alpha-As2Te3 [C2/m], Cr on As's site, on the 4i site with 6 Te neighbours at a mean 2.87 Å by DFT-HSE06 => d_min(Cr–Te), q = 0 2.70 Å, off-center displacement of Cr (charge state 0) 0.13 Å